First-principles data

r2SCAN+rVV10 gives a 2D sheet of monoclinic MoVPt2Se8 (P2, #3) (layer count 2) (remark: doubtful: the cells may differ in a second way, such as a distortion that only some of them made, so their differences needn't come from the stated change) a computed energy gap of 0.3 eV.
r²SCAN predicts that monoclinic ordered Cd0.25Zn0.75Se0.625S0.125Te0.25 (Cm, #8) has a computed energy gap of 1.0 eV.
r²SCAN gives a (110) film of NbPd2 (about 9 Å thick, with Ti for the outermost Nb) a computed energy gap of 0.0 eV.
GGA-PBEsol predicts that Y4N2Te3 (C2/m) has a computed energy gap of 0.6 eV.
HSE gives monoclinic ordered CdGeP0.5As1.5 (C2, #5) a computed energy gap of 0.8 eV.
HSEsol gives cubic Cd6SnO8 (Fm-3m, #225) a computed energy gap of 1.3 eV.
HSE predicts that the (110) surface of MnP-type PdGe (Pnma) (6.1 Å film) has a computed energy gap of 0.0 eV.
DFT-LDA predicts that cubic Rh4InSe8 (F-43m, #216) has a computed energy gap of 0.0 eV.
PBEsol+DMFT gives the rhombohedral Mn3Ga4(0001) surface (R-3m, #166) (19.5 Å slab) a computed energy gap of 0.0 eV.
HSE predicts that ringwoodite (Mg2SiO4) has a computed energy gap of 7.0 eV. In experiments on Mg2SiO4 (forsterite, Pnma), the band gap is 8.8 eV.
HSE gives cubic ZrPtNi4 (F-43m, #216) a computed energy gap of 0.0 eV.
HSE gives monoclinic Ag2HgSnS3Te (Cm, #8) a computed energy gap of 0.8 eV.